| compound | system | functional | remark | Bader charge of the Al atom [e] | Q_Bader(ligands, total) [e] | outward displacement of the Al atom [Å] | number of bonds still linking the Al atom to the surface |
|---|---|---|---|---|---|---|---|
| fluorinated α-Al2O3(0001) with 15.3 F/nm² | top Al atom (originally bonded to 3 O and 3 F) carrying 3 acac (the surface has 3 F fewer), periodic surface cell, 1.37 nm² in area | r2SCAN+rVV10 | a state may be metastable | 2.61 | -2.52 | 5.03 | 0.0 |